## As1 Ga1, Se on the As site, charge +1
DFT-PBEsol results
isotropic on-site force constant of Se: 7.2 eV/Å²

## 4H-SiC, Se on the C site, 4H polytype, hexagonal (h) C site, neutral
DFT-r2SCAN results
on-site spring constant k_min of selenium in the most compliant direction: 16.1 eV/Å²
on-site force constant of Se along the intermediate principal axis: 22.1 eV/Å²
maximum principal value of the onsite force-constant tensor Φii of the selenium atom: 22.2 eV/Å²